Crystal; Space group; Functional; Remark; CaZrO3–CaZrS3 mixing energy (Pnma endmembers as reference) [meV per atom]
triclinic Zr4Ca4S7O5; P1, #1; DFT (PBEsol); doubtful: it includes the strain energy of another functional's geometry; 118.7
triclinic Zr4Ca4S11O; P1, #1; DFT (PBEsol); doubtful: it includes the strain energy of another functional's geometry; 37.47